According to r2SCAN meta-GGA, interstitial H at the coincidence interface of tetragonal MoSi2(110) with TiN(001) (solute coverage 1 atom per 1.06 nm², 6:12 coincidence cell, 1.7° rotation, TiN strained 2.7% and -3.8%) (remark: not checked against measurements; an idealized interface, with no sites tried inside the TiN) has an E_seg^FS, interstitial solute from bulk MoSi2 to the TiN fracture surface (negative = bound) of -1.06 eV. According to r2SCAN meta-GGA, interstitial C at the metastable form of the coincidence interface of tetragonal MoSi2(110) with O-terminated α-quartz SiO2(0001) (solute coverage 1 atom per 1.59 nm², 9:7 coincidence cell, 19° rotation, SiO2 strained 4.4% and 4%) (remark: not checked against measurements; an idealized interface, with no sites tried inside the SiO2; the partner has distorted; the clean interface may be only metastable; may not be fully relaxed; the host has moments that may be an artifact; the conductor would break within itself first; the fracture surfaces are metastable; the bare oxygen-rich face may have a lower form) has a free-surface segregation energy from an interstitial site in bulk MoSi2 (negative if bound), solute on the MoSi2 fracture surface of -4.11 eV.